{"formula": "LaCo2Ga5 (010) surface", "sg": "Immm", "case": "slab thickness = 10.2 Å", "xc": "HSE", "N(E) within ~0.2 eV of E_F [states/eV per atom]": 0.357}
{"formula": "MoOI4", "sg": "I4/m", "xc": "r²SCAN+rVV10", "N(E) within ~0.4 eV of E_F [states/eV per atom]": 0.498}
{"formula": "Mg2Ru2P (100) surface", "sg": "P4/mbm", "case": "slab thickness = 6.0 Å", "xc": "HSEsol", "remark": "doubtful", "N(E) within ~0.2 eV of E_F [states/eV per atom]": 0.244}
{"formula": "TiSn3S8", "sg": "P3m1", "xc": "r²SCAN+D3(BJ)", "length of lattice vector a [Å]": 3.604, "c-axis lattice parameter [Å]": 23.65}
{"formula": "Bi2Te", "sg": "P-3m1", "case": "manganese at the bismuth position (MnBi) (site 2 of 3), substituted fraction x = 1/24", "xc": "rVV10", "remark": "doubtful: the moment doesn't fit the electron count, so bands are partly filled on this k-mesh", "total spin magnetic moment of the cell [Bohr magnetons]": 4.667, "maximum site-projected spin moment [Bohr magnetons]": 4.344}
{"formula": "ordered WS1.5Se0.5", "sg": "P21/m", "xc": "HSEsol", "calculated VBM–CBM gap [eV]": 1.45}
{"formula": "1T-ZrTe2", "sg": "P-3m1", "xc": "HSE12", "N(E) within ~0.4 eV of E_F [states/eV per atom]": 0.126}
{"formula": "Nb6AlSi2C3", "sg": "Cmcm", "xc": "r²SCAN", "mixing energy relative to Nb2AlC and Nb2SiC in the P63/mmc structure [meV atom⁻¹]": 19.44}